| Crystal | System | Theory | Remark | Result |
|---|---|---|---|---|
| B1 N1 | recoiling N atom, hexagonal BN structure, bonded to 3 B, 192-atom cell at 0 K, at r2SCAN+rVV10's lattice, kicked along [0 -1 1 0.32], 63° from pointing at a bonded neighbour, on a line that passes 1.2 Å from the B atom 2.6 Å ahead, one trajectory after a recoil of 24.8 eV | r²SCAN molecular dynamics | - | final number of boron vacancies (V_B) 0.00; final number of nitrogen vacancies (V_N) 1; residual misplaced atom count (interstitial, shifted or anti-site) 1; number of atoms relocated to another lattice site of their own species 0.00; final PKA distance d$_{final}$ from its starting site 3.9 Å |
| Si$_{0.5}$Ge$_{0.5}$(100) bearing OH at the Si end and H at the Ge end of each dimer, zigzagging along the dimer row | band of the Si-O stretch of OH bonded to Si (mixed with the bend of OH bonded to Si; motion of the slab's own bonds; the higher in wavenumber of 2 such; one mode per cell) at the reacting site before the step O-H* + Hf(NMe2)4 → O-Hf(NMe2)3* + HNMe2, 1.2 nm² cell | DFT (PBEsol) | not checked against measurements; one random arrangement of the alloy; rough, from few k-points | in-plane IR intensity per cell (x + y) 4.4 km/mol |
| 2H-AlN | Al self-interstitial, net spin 1 μB at charge 0 and 0 μB at charge -1, in a metastable form at charge -1 | r2SCAN meta-GGA | such energies were too low in their lab check | vertical photoionisation energy for electron release from charge state -1 0.99 eV; E$_{em}$^vert (h⁺ capture, initial q = -1) 3.92 eV |
| Ga$_{2}$SeTe$_{2}$ quintuple layer of α-In$_{2}$Se$_{3}$ type (Te-Ga-Te-Ga-Se from the top) | the polar form is the one with its fourfold metal below, in the reversed form with its fourfold metal above, on the polar form's lattice | r²SCAN+rVV10 | not checked against measurements; the polar form is unstable | valence band maximum at 0.09 of the way from Γ to M relative to the upper vacuum level -4.355 eV; conduction-band minimum E$_{CBM}$ at fractional position 0.91 along Γ→M, with the vacuum level above set to zero -3.811 eV |